{"formula": "hafnium titanium sulfide (Hf2TiS6)", "sg": "C2/m, #12", "case": "hole self-trapping", "xc": "r2SCAN+rVV10", "remark": "no self-trapped carrier was found", "polaron stabilization energy [eV]": 0.00}
{"formula": "Sr2TaN3", "sg": "C2/c", "case": "self-trapped electron", "xc": "r2SCAN", "polaron stabilization energy [eV]": 0.22, "level position below the CBM [eV]": 0.98, "energy cost of the lattice distortion [eV]": 0.76, "hopping barrier [eV]": 0.10}
{"formula": "o-HfO2", "sg": "Pca2_1, #29", "case": "small electron polaron", "xc": "r2SCAN", "polaron stabilization energy [eV]": 0.36, "level position below the CBM [eV]": 1.33, "energy cost of the lattice distortion [eV]": 0.97, "hopping barrier [eV]": 0.13}
{"formula": "Suzuki-type CdNa6Cl8", "case": "small electron polaron", "xc": "r2SCAN", "polaron stabilization energy [eV]": 0.87, "level position below the CBM [eV]": 2.52, "energy cost of the lattice distortion [eV]": 1.65}
{"formula": "MgPSeS2", "sg": "C2/m, #12", "case": "hole self-trapping", "xc": "r2SCAN+rVV10", "remark": "no self-trapped carrier was found", "polaron stabilization energy [eV]": 0.00}
{"formula": "Ga4As3P", "sg": "P-43m, #215", "case": "small electron polaron", "xc": "r2SCAN", "remark": "no self-trapped carrier was found", "polaron stabilization energy [eV]": 0.00}
{"formula": "barium germanide (Ba2Ge)", "sg": "Pnma, #62", "case": "hole self-trapping", "xc": "r2SCAN", "remark": "no self-trapped carrier was found", "polaron stabilization energy [eV]": 0.00}
{"formula": "iron arsenide (FeAs2)", "sg": "Pnnm, #58", "case": "hole self-trapping", "xc": "r2SCAN", "remark": "no self-trapped carrier was found", "polaron stabilization energy [eV]": 0.00}
{"formula": "Ba3CdTa2O9", "sg": "P-3m1", "case": "self-trapped hole", "xc": "r2SCAN", "polaron stabilization energy [eV]": 0.72, "trap level above the valence band edge [eV]": 2.12, "energy cost of the lattice distortion [eV]": 1.40}
{"formula": "SrSc2F8", "sg": "C2/m", "case": "self-trapped electron", "xc": "r2SCAN", "polaron stabilization energy [eV]": 1.24, "level position below the CBM [eV]": 2.77, "energy cost of the lattice distortion [eV]": 1.53, "hopping barrier [eV]": 0.42}
{"formula": "niobium palladium selenide (Nb2Pd3Se8)", "sg": "Pbam, #55", "case": "hole self-trapping", "xc": "r2SCAN", "remark": "no self-trapped carrier was found", "polaron stabilization energy [eV]": 0.00}
{"formula": "magnesium zinc selenide (MgZn3Se4)", "sg": "P-43m, #215", "case": "small electron polaron", "xc": "r2SCAN", "remark": "no self-trapped carrier was found", "polaron stabilization energy [eV]": 0.00}